One Ne atom in methylated silica glass (SiCOH) with equal numbers of methyl groups and Si atoms (simulation cell Si₂₂C₂₂O₃₃H₆₆) (at the transition state in the bottleneck of one simulation cell, centered 1.44 Å from the nearest atom of the unperturbed glass, shortest contact Ne···H 2.37 Å) was studied in r²SCAN+rVV10 (remark: the glass is a bond-switching model), where its Ne Bader charge equals -0.03 e, its largest shift in position of a host atom equals 1.37 Å and its distortion energy of the glass matrix equals 0.15 eV.

A surface Mo atom (bonded to 2 O, H and 10 Mo; 1.1 Å below the adsorbate-free surface's top heavy atom) beside reacted HF (split into F (on Mo) and H (on Mo)) on O(2×1)/Mo(110) with threefold-hollow adsorption at θ_O = 0.5 (adsorbate coverage of 0.89 per nm²) was studied in r²SCAN on r²SCAN+rVV10 geometries (remark: other products may be lower), where its initial-state Bader charge of Mo (no core hole) equals 0.75 e and its final-state Bader charge of Mo, including the core-hole charge equals 0.28 e.

the gas-phase dissociation InH(NEtMe) → InH + NEtMe was studied in PBE0-D3(BJ)//ωB97X-D3(BJ) (remark: not checked against measurements), where its energy required to break the bond at T = 0 K equals 1.05 eV.

Within r²SCAN on HSE06 geometries, an interstitial tantalum atom (Taᵢ) in beta-silicon nitride (charge -2, spin 1/2, about C1 symmetry, nucleus: Si with 4 N at 1.78 to 1.83 Å, 2.58 Å from the atom with the most spin) (remark: a lower, rearranged state exists) is found to have a Voronoi atomic spin population ρ of 0.008 electrons.